DFT results

We ran PET-OMat-S (machine-learned potential) on ordered TiCoSi0.5Ge0.5 in Pmc2_1 (Pmc21 atomic arrangement with 67% mixed pairs) and found that its total energy minus that of the Pmc21 configuration in which 25% of pairs are unlike is -1.619 meV/atom.